Calculations on tetragonal Al4 As3 P1 [I-42m, tetragonal] with PBE yield a bulk modulus of 71 GPa.
Calculations on monoclinic Co2 Ge1 Ni2 Si3 [Pm, monoclinic] with PET-OMat-S (machine-learned potential) yield a bulk modulus of 166 GPa.
With PBEsol, we obtain for cubic Hf1 In3 N4 [Pm-3m, cubic] a bulk modulus of 182 GPa.
Calculations on tetragonal C1 Co3 Fe3 Ga2 [P4mm, tetragonal] with PET-OMat-S (machine-learned potential) yield a bulk modulus of 175 GPa.
Calculations on orthorhombic Cu4 Ni1 Pd1 Sn2 [Pmm2, orthorhombic] with MACE-MPA-0 (machine-learned potential) yield a bulk modulus of 123 GPa.
With LDA, we obtain for cubic O1 Zn1 [F-43m, cubic] a bulk modulus of 163 GPa. Measurements on O1 Zn1 (wurtzite, P63mc) find a bulk modulus of 139 GPa.
Calculations on Sc3SnGe [Pm-3m] with PBEsol yield a bulk modulus of 67 GPa.
With SevenNet-l3i5+D3(BJ) (machine-learned potential), we obtain for hexagonal Br3 P1 [P6<sub>3</sub>, hexagonal] a bulk modulus of 8 GPa.
Calculations on trigonal Hf2 S1 Se5 Zr1 [P3m1, trigonal] with PBE+D3(BJ) yield a bulk modulus of 37 GPa.
Calculations on monoclinic Ge1 Pd2 Si1 [P2<sub>1</sub>, monoclinic] with PET-OMAD-S (machine-learned potential) (remark: doubtful: it relaxed to a cell whose proportions differ from the given one's by over 8%) yield a bulk modulus of 146 GPa.
With PBE, we obtain for trigonal Al1 N3 Ti2 [P-3m1, trigonal] a bulk modulus of 264 GPa.
With PBEsol, we obtain for Al2NP [R3m] a bulk modulus of 111 GPa.
With MACE-MPA-0+D3(BJ) (machine-learned potential), we obtain for In3GaSb4 [Pm] a bulk modulus of 47 GPa.
Calculations on rhombohedral Li2 Nb1 O6 V1 [R-3, rhombohedral] with r2SCAN yield a bulk modulus of 156 GPa.
Calculations on monoclinic Cd4 O8 Si1 Sn1 [P2/m, monoclinic] with MACE-MPA-0 (machine-learned potential) yield a bulk modulus of 139 GPa.
Calculations on orthorhombic Bi2 Cl1 I1 Se2 [Pmn2<sub>1</sub>, orthorhombic] with MACE-MPA-0+D3(BJ) (machine-learned potential) (remark: doubtful: it relaxed to a cell whose proportions differ from the given one's by over 8%) yield a bulk modulus of 22 GPa.
Calculations on monoclinic As2 In4 P1 Sb1 [Pm, monoclinic] with MACE-MPA-0 (machine-learned potential) yield a bulk modulus of 50 GPa.
Calculations on rhombohedral In1 O3 Sc1 [R32, rhombohedral] with SevenNet-l3i5 (machine-learned potential) yield a bulk modulus of 163 GPa.
Calculations on cubic Al4 As1 N3 [P-43m, cubic] with PBEsol (remark: doubtful: the k-mesh, or the interpolation on it, may be too coarse) yield a bulk modulus of 114 GPa.
Calculations on body-centered cubic W with r2SCAN yield a bulk modulus of 330 GPa. Measurements on it find a bulk modulus of 323.2 GPa (bcc).
With PET-OMAD-S (machine-learned potential), we obtain for hcp Ru [P63/mmc] a bulk modulus of 326 GPa. In experiments on it, the bulk modulus is 320.8 GPa (300 K).
Calculations on SiGe [P3m1] with optB88-vdW yield a bulk modulus of 71 GPa.
Calculations on ilmenite-type MgSnO<sub>3</sub> [R-3, rhombohedral] with PET-MAD-S 1.6+D3(BJ) (machine-learned potential) yield a bulk modulus of 163 GPa.
Calculations on orthorhombic Cl3 Cs2 I3 Sn2 [Pmmm, orthorhombic] with PET-OMAD-S+D3(BJ) (machine-learned potential) yield a bulk modulus of 22 GPa.
Calculations on LiSbSe2 [R-3m] with WC yield a bulk modulus of 46 GPa.
Calculations on anatase IrO<sub>2</sub> [I4<sub>1</sub>/amd, tetragonal] with optB88-vdW yield a bulk modulus of 212 GPa.
With PW91, we obtain for α-AuTi<sub>3</sub> [Pm-3m, cubic] a bulk modulus of 133 GPa.
With GFN1-xTB (tight binding), we obtain for In4GaAlN6 [Cm] a bulk modulus of 83 GPa.
With MACE-MPA-0 (machine-learned potential), we obtain for trigonal B2 Ga1 N2 P1 [P3m1, trigonal] a bulk modulus of 183 GPa.
Calculations on monoclinic Cd4 Hg1 Te5 [Cm, monoclinic] with MACE-MPA-0+D3(BJ) (machine-learned potential) yield a bulk modulus of 39 GPa.
Calculations on trigonal C2 Ge1 Si2 Sn1 [P3m1, trigonal] with PET-OMAD-S (machine-learned potential) yield a bulk modulus of 121 GPa.
With PET-OMat-S (machine-learned potential), we obtain for Al4As3Sb [Pmm2] a bulk modulus of 62 GPa.